| Crystal | Space group | Functional | Remark | c-axis lattice parameter [Å] |
|---|---|---|---|---|
| hafnium | P6_3/mmc | DFT-PBEsol | - | 4.995 |
| YPt2Si2 | I4/mmm | DFT-r2SCAN | the lattice has imaginary phonons at 295 K in one or more functionals | 9.8207 |